{"compound": "Ga knocked out of GaP at +0.2% strain", "method": "PBEsol Born-Oppenheimer dynamics", "atomic displacement threshold energy (E_d) [eV]": 8.64}
{"compound": "trirutile-type magnesium bismuthate", "method": "r2SCANh", "heat of formation [eV/atom]": -1.35}
{"compound": "Si: silicon with 2 C and 1 H added, and 2 Si removed, in charge state +1, structure b9d3d7", "method": "Our DFT code (PBEsol)", "E − E_initial [eV]": -1.72}
{"compound": "tetragonal BeCu2Mn", "space_group": "#123", "method": "r2SCAN meta-GGA", "heat of formation [eV/atom]": -0.07}
{"compound": "Ce4H(NH2)3N4", "space_group": "P1", "method": "DFT (PBEsol)", "density ρ [g/cm^3]": 5.74}
{"compound": "rhombohedral thallium hexafluoroantimonate", "space_group": "#148", "system": "gap: G0W0", "method": "the Bethe-Salpeter equation (on r2SCAN's bands)", "BSE-calculated electron–hole binding energy of the lowest-lying spin-singlet exciton [eV]": 1.462, "splitting between the lowest singlet and the lowest bright exciton [meV]": 0.000, "splitting between the lowest singlet and the first non-dark singlet [meV]": 0.000, "total oscillator strength of the lowest bright exciton [per nm³]": 1.84, "f_osc (first bright exciton, optimal polarization) [per nm³]": 5.5, "exciton singlet–triplet splitting [meV]": 482.2}
{"compound": "10^20.15 cm⁻³ Al-doped 4H-SiC from growth at 2175 °C and anion share 1", "method": "VASP (PBEsol)", "remark": "in holes, at the solubility limit", "log10 doping limit (cm⁻³)": 20.68}
{"compound": "ReAlSi", "space_group": "P4/mmm", "method": "r2SCAN meta-GGA", "heat of formation [eV/atom]": -0.45}
{"compound": "orthorhombic Ni2AcTbSi4 (011) surface", "space_group": "#38", "method": "RPBE", "RPBE molecular adsorption energy of N2 [eV]": -0.31}
{"compound": "rhombohedral Ca2Li2O3", "space_group": "#166", "method": "PBE0", "V/N [Å3/atom]": 11.4}
{"compound": "L12 Pt3Sn", "space_group": "Pm-3m", "system": "(221) surface", "method": "r2SCAN meta-GGA", "surface formation energy [J/m²]": 1.53}
{"compound": "tetragonal calcium magnesium silicide (001) surface", "space_group": "#139", "method": "r2SCAN meta-GGA", "electron work function [eV]": 2.69}
{"compound": "triclinic TcLi3O5", "space_group": "#2", "method": "r2SCAN+rVV10", "density ρ [g/cm^3]": 3.38, "E_coh [eV/atom]": 4.77}
{"compound": "hole in rutile SiO2 under strains of +1% and 0%", "method": "VASP (tuned hybrid, single points)", "energy gain upon self-trapping [eV]": -0.0571, "hopping barrier [eV]": 0.233, "optical depth (E_opt) [eV]": 1.76}
{"compound": "hexagonal Os2Hf", "space_group": "#194", "method": "r2SCAN meta-GGA", "V/N [Å3/atom]": 16.5}
{"compound": "tetragonal neodymium oxyselenide (001) surface", "space_group": "#139", "method": "r2SCAN meta-GGA", "surface formation energy [J/m²]": 0.87}
{"compound": "crystal of AlSb with germanium doping of 10^19.45 per cm³, thermally annealed at 450 °C following 700 °C growth at anion share 0 under hydrogen at 10^−1 bar", "method": "VASP (PBEsol)", "log10 of the hole concentration in cm⁻³": 19.45, "log₁₀(compensating charge density/cm⁻³)": 16.42, "log10 of the solubility limit in cm⁻³": 20.12, "dopant chemical potential relative to saturation [eV]": -0.278}
{"compound": "rhombohedral GeClF3", "space_group": "#160", "method": "r2SCAN+rVV10", "net spin moment [Bohr magnetons per atom]": 0.00}
{"compound": "tetragonal Rb4CsF5", "space_group": "#87", "method": "HSE06 hybrid DFT", "calculated bandgap [eV]": 7.25}
{"compound": "Lu5ScGa10O24", "space_group": "I4122", "method": "r2SCAN meta-GGA", "E_b (hydrogenic donor) [meV]": 28.53, "a_B* of a hydrogen-like donor [Å]": 17.3, "effective static dielectric constant seen by a point charge": 14.5}
{"compound": "trigonal Cu2LiI3", "space_group": "#156", "method": "HSE06 hybrid DFT", "calculated bandgap [eV]": 3.04}
{"compound": "monoclinic BeB10C4", "space_group": "#5", "method": "HSE06 hybrid DFT", "calculated direct band gap [eV]": 2.31}
{"compound": "rhombohedral PtPdRh2", "space_group": "#160", "method": "r2SCAN meta-GGA", "remark": "the magnetic order is undecided", "net spin moment [Bohr magnetons per atom]": 0.00}
{"compound": "Rh overlayer on Ru(0001) at a temperature of 160 °C and a pressure of 10000 Pa", "method": "Our DFT code (PBE)", "lowest energy of exchange with the subsurface layer [eV]": 0.35, "ΔE‡(O + H) [eV]": 1.18, "E_a(OH + H) [eV]": 0.78, "log₁₀ of the cleaning time t_clean in s": -0.19}